Simulation summary

CrB-type NiB, under 6 GPa by DFT-PBEsol -> maximum first-shell Ni–neighbour separation r_max 2.134 Å, relative change in volume ΔV/V0 -2.013 %